DFT results

* Ca2CuFeO3Se(100) slab (P4/nmm, #129), 9.5 Å film: DFT-HSE06 (remark: doubtful) electron affinity 3.02 eV